Y5SiSe4 [I4/m]; PBEsol; volume per atom: 23.3 Å3/atom
Y2ScHf3Ir6 [Immm]; HSE12s; volume per atom: 17.9 Å3/atom
Hf4Zr2S3 [P-1]; N12; volume per atom: 18.8 Å3/atom
Zr3CAs [Cmcm]; r2SCAN; volume per atom: 17.3 Å3/atom
Ta2MoO6 [C2/m]; PBEsol (remark: doubtful); volume per atom: 11.4 Å3/atom
NaLiZnSe2 [C2/m]; PBEsol; volume per atom: 21.8 Å3/atom
Nb2CN [P63/mmc]; PBEsol; volume per atom: 11.0 Å3/atom
Mg3Ir2Cu [Cmmm]; r2SCAN; volume per atom: 14.8 Å3/atom
Nb2Rh3Zn [P4/mmm]; SevenNet-l3i5 (machine-learned potential); volume per atom: 15.5 Å3/atom
BaCuSeF [P4/nmm]; SevenNet-l3i5+D3(BJ) (machine-learned potential); volume per atom: 20.1 Å3/atom
GeSi3C3Sn [Amm2]; r²SCAN+SOC; volume per atom: 14.0 Å3/atom
Pb2TeSe [Pmmm]; HISS; volume per atom: 31.7 Å3/atom